Computed values

## HfTi₄MoN₆(100) slab in C2/m, thickness t = 9.1 Å
SOGGA results
density of states within about 0.2 eV of the Fermi level: 0.379 states/eV per atom

## Ag₅In₂Sn₂ in P1̄
HISS results
density of states within about 0.2 eV of the Fermi level: 0.249 states/eV per atom

## CaPd2InGa in P4/nmm
HSE06 results
density of states within about 0.2 eV of the Fermi level: 0.403 states/eV per atom

## Pd₃AuIn(100) slab in Cmcm, thickness t = 9.2 Å
r2SCAN+SOC results
density of states within about 0.2 eV of the Fermi level: 0.500 states/eV per atom